According to r²SCAN ΔSCF, an O atom (neighbours Zn at 2.06 Å (which has 4 O), In at 2.09 Å (5 O), In at 2.12 Å (3 O), In at 2.17 Å (5 O); 2.53 Å from the defect) at an O vacancy holding one H (charge -1; as H on metal; the missing O was bonded to 1 In, 1 Ga and 1 Zn; nearest metals Ga at 1.8 Å, Zn at 1.9 Å, In at 2.6 Å, Ga at 2.8 Å and Ga at 3.4 Å) in underdense amorphous InGaZnO4 of density 5.53 g/cm³ (remark: not checked against measurements; a learned potential made the glass; metals trap two of the electrons, and in HSE06 such forms are almost never as stable as charge +1; without the cell's charged background, about 0.2 eV higher per unit of positive charge) has a ΔE_B(O 1s) with respect to the pristine-film O average of 0.34 eV.
According to r²SCAN on r²SCAN+rVV10 geometries, an F atom (bonded to Cl, and to Hf of the surface) of intact adsorbed ClF3 on amorphous HfO2 surface at a coverage of 6.7 OH per nm² (at a coverage of 0.84/nm²) (remark: one small patch, and a learned potential made the glass; at best metastable, as a reacted form is lower) has a F Bader charge (ground state) of -0.53 e.
According to r²SCAN+rVV10, hexafluorobutadiene adsorbed on amorphous SiO2 with 4.1 Si-CH3 per nm² (molecularly adsorbed at 0.69 per nm²) (remark: one small patch, and a learned potential made the glass; at best metastable, as a reacted form is lower in r2SCAN+rVV10) has a net Bader charge of the adsorbate of -0.05 e and an adsorption-induced vacuum level shift of 0.06 eV.
According to scalar-relativistic ωB97M-V, an isolated pair of neutral Kr and Xe atoms (lowest electronic state found, relative to the separate atoms) (remark: the same calculation in r2SCAN missed its lab check on noble gases' repulsion below 80 eV) has an interaction energy at a separation of 0.3 Å of 11288.1 eV, an interaction energy at a separation of 0.35 Å of 7720.5 eV, an interaction energy at a separation of 0.4 Å of 5327.9 eV, an interaction energy at a separation of 0.45 Å of 3785.6 eV, an interaction energy at a separation of 0.5 Å of 2789.2 eV and an interaction energy at a separation of 0.6 Å of 1627.6 eV.
According to rev-vdW-DF2, the band of the symmetric N-C stretch of CH3 bonded to N (mixed with the rock of CH3 bonded to N; one mode per cell) at the reacting site before the step NMe2* + H* → HNMe2 (earlier: HNMe2 dissociates at a bond to H) on adsorbate-free Ru(0001) (1.0 nm² per periodic cell) (remark: not checked against measurements) has an IR intensity per cell from the dynamic dipole normal to the surface of 5.1 km/mol.
According to transition-state theory on rev-vdW-DF2//r²SCAN+rVV10, the reaction Hf(NEtMe)4 → Hf(NEtMe)3* + NEtMe* (opening one of the surface's Si-Si bonds; Hf(NEtMe)4 = tetrakis(ethylmethylamido)hafnium) on H/Si(100)-(2×1) at one H per dimer atom (lateral cell area 1.18 nm², under 10 Pa of gas) (remark: this method missed its lab check on sticking probabilities; crowded by its periodic images; with estimated vibrations) has a log10 of the rate constant from the adsorbed state in s⁻¹ at 250 °C of 0.2.